Simulation summary

rev-vdW-DF2//PBE0-D3(BJ) run on the gas-phase reaction CH3C(CH3)NCHCH2 → CH3C(CH2)NCHCH2 + H (remark: not checked against measurements) finished: Δ_rH(298 K) = 346.2 kJ/mol
ωB97M-V//ωB97X-D3(BJ) run on bimolecular gas-phase exchange SnCl₄ + BBr₃ → SnBrCl₃ + BBr₂Cl (remark: not checked against measurements) finished: Δ_rH(298 K) = -25.7 kJ/mol, molar Gibbs energy change on reaction at 100 °C and a pressure of 1 bar = -32.7 kJ/mol, molar Gibbs energy change on reaction at 200 °C and a pressure of 1 bar = -34.4 kJ/mol, molar Gibbs energy change on reaction at 300 °C and a pressure of 1 bar = -36.1 kJ/mol, molar Gibbs energy change on reaction at 400 °C and a pressure of 1 bar = -37.8 kJ/mol
PW6B95-D3(BJ)//ωB97X-D3(BJ) run on gas-phase abstraction Al(N(CH₃)₂)3 + NH₂ → Al(CH₃NCH₂)(N(CH₃)₂)2 + NH₃ finished: Δ_rH(298 K) = -72.7 kJ/mol
r2SCAN-D4//ωB97X-D3(BJ) run on gas-phase insertion pathway from SnCl₂ + SiF₂ to Sn(SiClF₂)Cl finished: Δ_rH(298 K) = -109.4 kJ/mol